We ran r²SCAN+rVV10 on In2SiTe (space group I-42d, #122) and found that its ΔHf is -0.14 eV per atom. When MgTe3Zn2 (space group Imm2, #44) is calculated with r2SCAN, the ΔHf is -0.72 eV per atom. When AlNi2V (space group Fm-3m, #225) is calculated with r2SCAN, the ΔHf is -0.40 eV per atom. When N24Nb7TaZn16 (space group Pm, #6) is calculated with r²SCANh, the ΔHf is -0.65 eV per atom. We ran r2SCAN on Al8B16Bi7FeO48 (space group C2, #5) and found that its ΔHf is -2.44 eV per atom. We ran r²SCAN+rVV10 on AlNY3 (space group Pm-3m, #221) and found that its ΔHf is -1.09 eV per atom. When NbNi6Sc (space group P6_3/mmc, #194) is calculated with r2SCAN, the ΔHf is -0.37 eV per atom. We ran r2SCAN on AcCuGa6 (space group P4/mmm, #123) and found that its ΔHf is -0.41 eV per atom.